Calculated properties

At the transition-state theory on r2SCAN+rVV10 level, the reaction Mo(PhEt)2 → Mo(PhEt)* + PhEt* (Mo(PhEt)2 = bis(ethylbenzene)molybdenum) at a full inhibitor layer of pyridine (bound by pyridine → C5H4N* + ½ H2; 4.6 per nm²), less one molecule per cell, on Mo (110), bare (1.54 nm² cell, gas at 10 Pa) (remark: not checked against measurements; a structure isn't fully relaxed; from a constrained structure, not a true saddle; the final products' energy is unknown; with estimated vibrations) shows a common logarithm of the net per-site reaction rate in s⁻¹ at 150 °C, competition from other reactions ignored of -52.3, a common logarithm of the net per-site reaction rate in s⁻¹ at 250 °C, competition from other reactions ignored of -42.5 and a common logarithm of the net per-site reaction rate in s⁻¹ at 350 °C, competition from other reactions ignored of -35.8.

At the transition-state theory on optB88-vdW//r2SCAN+rVV10 level, the reaction Hf(NO3)4 → HfN4O12* (with its ring open) at a full inhibitor layer of acetylacetone (enol) (bound by Hacac → C5H7O2* + ½ H2; 2.7 per nm²), less one molecule per cell, on bare Cu(111) (1.48 nm² cell, gas at 10 Pa) (remark: not checked against measurements; an upper limit; with estimated vibrations) shows a common logarithm of the net per-site reaction rate in s⁻¹ at 150 °C, competition from other reactions ignored of 4.1, a common logarithm of the net per-site reaction rate in s⁻¹ at 250 °C, competition from other reactions ignored of 4.0 and a common logarithm of the net per-site reaction rate in s⁻¹ at 350 °C, competition from other reactions ignored of 4.0.

At the transition-state theory on rev-vdW-DF2//r2SCAN+rVV10 level, the reaction C6H6 → C6H5* + H* (by C-H scission, on the surface's metal atoms) on bare TiN(100) (1.16 nm² cell, gas at 10 Pa) (remark: this method missed its lab check on sticking probabilities; assumes that the H is carried off; its electronic state is in doubt) shows a common logarithm of the net per-site reaction rate in s⁻¹ at 150 °C, competition from other reactions ignored of -12.1, a common logarithm of the net per-site reaction rate in s⁻¹ at 250 °C, competition from other reactions ignored of -9.4, a common logarithm of the net per-site reaction rate in s⁻¹ at 350 °C, competition from other reactions ignored of -7.6 and a common logarithm of the net per-site reaction rate in s⁻¹ at 450 °C, competition from other reactions ignored of -6.2.

At the transition-state theory on r2SCAN+rVV10 level, the reaction [C4H9O3P]H* + HfI4 → [C4H9O3P]HfI3* + HI at a full inhibitor layer of butylphosphonic acid (bound by BuPO3H2 + OH* → PC4H10O3* + H2O; 3.4 per nm²), less one molecule per cell, on amorphous SiO2 with 4.1 OH/nm² (1.45 nm² cell, gas at 10 Pa) (remark: not checked against measurements; a chelated product may be lower; from a constrained structure, not a true saddle; one patch of a glass that a learned potential made; the products lie above the transition state; the slab has a lower form; with estimated vibrations) shows a common logarithm of the net per-site reaction rate in s⁻¹ at 150 °C, competition from other reactions ignored of 3.3, a common logarithm of the net per-site reaction rate in s⁻¹ at 250 °C, competition from other reactions ignored of 3.9 and a common logarithm of the net per-site reaction rate in s⁻¹ at 350 °C, competition from other reactions ignored of 3.9.

At the transition-state theory on optB88-vdW//r2SCAN+rVV10 level, the reaction O-H* + SiMe3(NMe2) → O-SiMe3* + HNMe2 (SiMe3(NMe2) = (dimethylamino)trimethylsilane) on β-Si3N4(0001) with 6.0 OH and 6.0 NH per nm² (1.50 nm² cell, gas at 10 Pa) (remark: r2SCAN+rVV10 missed its lab check on sticking probabilities; a higher saddle may lie on the way; the saddle covers only part of the step; the slab has a lower form) shows a common logarithm of the net per-site reaction rate in s⁻¹ at 150 °C, competition from other reactions ignored of 0.8, a common logarithm of the net per-site reaction rate in s⁻¹ at 250 °C, competition from other reactions ignored of 0.1, a common logarithm of the net per-site reaction rate in s⁻¹ at 350 °C, competition from other reactions ignored of -0.4 and a common logarithm of the net per-site reaction rate in s⁻¹ at 450 °C, competition from other reactions ignored of -0.7.

According to transition-state theory on ωB97M-V//r2SCAN+rVV10, the reaction Ge-H* + SiH2Cl2 → Ge-Cl* + SiH3Cl on H-passivated Ge(100)-2×1 with each dimer atom bonded to one H (1.28 nm² cell, gas at 10 Pa) (remark: r2SCAN+rVV10 missed its lab check on sticking probabilities) has a common logarithm of the net per-site reaction rate in s⁻¹ at 150 °C, competition from other reactions ignored of -13.9, a common logarithm of the net per-site reaction rate in s⁻¹ at 250 °C, competition from other reactions ignored of -11.1, a common logarithm of the net per-site reaction rate in s⁻¹ at 350 °C, competition from other reactions ignored of -9.2 and a common logarithm of the net per-site reaction rate in s⁻¹ at 450 °C, competition from other reactions ignored of -7.8.

According to transition-state theory on rev-vdW-DF2//r2SCAN+rVV10, the reaction RuO4 → RuO3* + O* at a full inhibitor layer of pyridine (bound by pyridine → pyridine*; 2.5 per nm²), less one molecule per cell, on Ru (0001), bare (1.57 nm² cell, gas at 10 Pa) (remark: not checked against measurements; from a constrained structure, not a true saddle; its electronic state is in doubt; with estimated vibrations) has a common logarithm of the net per-site reaction rate in s⁻¹ at 150 °C, competition from other reactions ignored of 4.3, a common logarithm of the net per-site reaction rate in s⁻¹ at 250 °C, competition from other reactions ignored of 4.3 and a common logarithm of the net per-site reaction rate in s⁻¹ at 350 °C, competition from other reactions ignored of 4.2.

At the transition-state theory on r2SCAN+rVV10 level, the reaction AsH3 → AsH2* + H* (opening one of the surface's Si-Si bonds) on Si(110), with one H on each top Si atom (1.25 nm² cell, gas at 10 Pa) (remark: this method missed its lab check on sticking probabilities; the product can fall back, so it assumes a further step that takes 1 s; with estimated vibrations) shows a common logarithm of the net per-site reaction rate in s⁻¹ at 150 °C, competition from other reactions ignored of -23.0, a common logarithm of the net per-site reaction rate in s⁻¹ at 250 °C, competition from other reactions ignored of -18.3, a common logarithm of the net per-site reaction rate in s⁻¹ at 350 °C, competition from other reactions ignored of -15.1 and a common logarithm of the net per-site reaction rate in s⁻¹ at 450 °C, competition from other reactions ignored of -13.5.

According to transition-state theory on r2SCAN+rVV10, the reaction N-H* + B2H6 → N-B2H5* + H2 on NH2/OH/NH-terminated amorphous Si2N2O (1.7, 3.4 and 3.4 groups/nm², respectively) (1.18 nm² cell, gas at 10 Pa) (remark: this method missed its lab check on sticking probabilities; a lower path may exist; its edge-sharing tetrahedra may be unusually reactive; one patch of a glass that a learned potential made; other bonds change too; the slab has a lower form; with estimated vibrations) has a common logarithm of the net per-site reaction rate in s⁻¹ at 150 °C, competition from other reactions ignored of -9.9, a common logarithm of the net per-site reaction rate in s⁻¹ at 250 °C, competition from other reactions ignored of -7.8, a common logarithm of the net per-site reaction rate in s⁻¹ at 350 °C, competition from other reactions ignored of -6.4 and a common logarithm of the net per-site reaction rate in s⁻¹ at 450 °C, competition from other reactions ignored of -5.3.

According to transition-state theory on optB88-vdW//r2SCAN+rVV10, the reaction HfCl4 → HfCl3* + Cl* at a full inhibitor layer of butylamine (bound by BuNH2 + OH* → C4H10N* + H2O; 4.2 per nm²), less one molecule per cell, on amorphous HfO2 with 6.7 OH/nm² (1.19 nm² cell, gas at 10 Pa) (remark: not checked against measurements; an unconfirmed saddle; one patch of a glass that a learned potential made; the product can fall back, so it assumes a further step that takes 1 s; with estimated vibrations) has a common logarithm of the net per-site reaction rate in s⁻¹ at 150 °C, competition from other reactions ignored of -3.8, a common logarithm of the net per-site reaction rate in s⁻¹ at 250 °C, competition from other reactions ignored of -3.1 and a common logarithm of the net per-site reaction rate in s⁻¹ at 350 °C, competition from other reactions ignored of -2.6.

At the transition-state theory on rev-vdW-DF2//r2SCAN+rVV10 level, the reaction Ru(tmm)(CO)3 → Ru(tmm)(CO)2* + CO (Ru(tmm)(CO)3 = tricarbonyl(trimethylenemethane)ruthenium) at a full inhibitor layer of butanethiol (bound by BuSH + OH* → C4H9S* + H2O; 3.0 per nm²), less one molecule per cell, on hydroxylated (-111) surface of monoclinic ZrO2, with 4.5 bridging OH groups per nm² (1.33 nm² cell, gas at 10 Pa) (remark: not checked against measurements; from a constrained structure, not a true saddle; other bonds change too; the constraint may raise the top; with estimated vibrations) shows a common logarithm of the net per-site reaction rate in s⁻¹ at 150 °C, competition from other reactions ignored of -16.1, a common logarithm of the net per-site reaction rate in s⁻¹ at 250 °C, competition from other reactions ignored of -13.2 and a common logarithm of the net per-site reaction rate in s⁻¹ at 350 °C, competition from other reactions ignored of -11.2.

At the transition-state theory on HSE06-D3(BJ)//r2SCAN+rVV10 level, the reaction Ru(EtCp)* + H2 → RuH(EtCp)* + H* (with that H on an atom that held the fragment) on amorphous Ta2O5 with 4.7 OH per nm², carrying the product of O-H* + Ru(EtCp)2 → O-Ru(EtCp)* + EtCpH (1.27 nm² cell, gas at 10 Pa) (remark: not checked against measurements; one patch of a glass that a learned potential made; the adsorbed molecule has a nearly broken bond; the product can fall back, so it assumes a further step that takes 1 s; the slab has a lower form) shows a common logarithm of the net per-site reaction rate in s⁻¹ at 150 °C, competition from other reactions ignored of -14.4, a common logarithm of the net per-site reaction rate in s⁻¹ at 250 °C, competition from other reactions ignored of -13.7, a common logarithm of the net per-site reaction rate in s⁻¹ at 350 °C, competition from other reactions ignored of -13.2 and a common logarithm of the net per-site reaction rate in s⁻¹ at 450 °C, competition from other reactions ignored of -12.9.

At the transition-state theory on optB88-vdW//r2SCAN+rVV10 level, the reaction HfCp(NMe2)3 → Hf(C5H5)(NMe2)2* + NMe2* (HfCp(NMe2)3 = (cyclopentadienyl)tris(dimethylamido)hafnium) at a full inhibitor layer of iodoethane (bound by EtI → C2H4* + I* + ½ H2; 2.7 per nm²) on bare W(110) (1.48 nm² cell, gas at 10 Pa) (remark: not checked against measurements; the inhibitors move aside, over an unknown barrier; with estimated vibrations) shows a common logarithm of the net per-site reaction rate in s⁻¹ at 150 °C, competition from other reactions ignored of -21.6, a common logarithm of the net per-site reaction rate in s⁻¹ at 250 °C, competition from other reactions ignored of -18.8 and a common logarithm of the net per-site reaction rate in s⁻¹ at 350 °C, competition from other reactions ignored of -17.0.

At the transition-state theory on rev-vdW-DF2//r2SCAN+rVV10 level, the reaction [C5H7O2]* + Mo(MeCp)(CO)2(NO) → [C5H7O2]Mo(MeCp)(CO)(NO)* + CO (Mo(MeCp)(CO)2(NO) = dicarbonyl(methylcyclopentadienyl)(nitrosyl)molybdenum) at a full inhibitor layer of acetylacetone (enol) (bound by Hacac + OH* → C5H7O2* + H2O; 3.6 per nm²), less one molecule per cell, on amorphous Al2O3 with 7.2 OH/nm² (1.11 nm² cell, gas at 10 Pa) (remark: not checked against measurements; an unconfirmed saddle; one patch of a glass that a learned potential made; the slab has a lower form; with estimated vibrations) shows a common logarithm of the net per-site reaction rate in s⁻¹ at 150 °C, competition from other reactions ignored of -28.4, a common logarithm of the net per-site reaction rate in s⁻¹ at 250 °C, competition from other reactions ignored of -23.5 and a common logarithm of the net per-site reaction rate in s⁻¹ at 350 °C, competition from other reactions ignored of -20.1.

According to transition-state theory on r2SCAN+rVV10, the reaction Hf(NMe2)4 → C8H23HfN4* + H* (by C-H scission; Hf(NMe2)4 = tetrakis(dimethylamido)hafnium) at a full inhibitor layer of ethanol (bound by EtOH → C2H5O* + ½ H2; 4.2 per nm²), less one molecule per cell, on Pt (111), bare (1.67 nm² cell, gas at 10 Pa) (remark: not checked against measurements; assumes that the H is carried off; from a constrained structure, not a true saddle; with estimated vibrations) has a common logarithm of the net per-site reaction rate in s⁻¹ at 150 °C, competition from other reactions ignored of 4.1, a common logarithm of the net per-site reaction rate in s⁻¹ at 250 °C, competition from other reactions ignored of 4.1 and a common logarithm of the net per-site reaction rate in s⁻¹ at 350 °C, competition from other reactions ignored of 4.0.

At the transition-state theory on optB88-vdW//r2SCAN+rVV10 level, the reaction MoO2Cl* + H2 → MoHOCl(OH)* on AlN(0001) with 0.75 ML NH2 and 0.25 ML NH3 on the surface Al atoms, after the reaction N-H* + MoO2Cl2 → N-MoO2Cl* + HCl (1.00 nm² cell, gas at 10 Pa) (remark: not checked against measurements; the polar slab has an unscreened field; the precursor's own reaction is doubtful; the product can fall back, so it assumes a further step that takes 1 s; the reference surface relaxed to a lower form; with estimated vibrations) shows a common logarithm of the net per-site reaction rate in s⁻¹ at 150 °C, competition from other reactions ignored of -23.4, a common logarithm of the net per-site reaction rate in s⁻¹ at 250 °C, competition from other reactions ignored of -21.3, a common logarithm of the net per-site reaction rate in s⁻¹ at 350 °C, competition from other reactions ignored of -19.9 and a common logarithm of the net per-site reaction rate in s⁻¹ at 450 °C, competition from other reactions ignored of -18.9.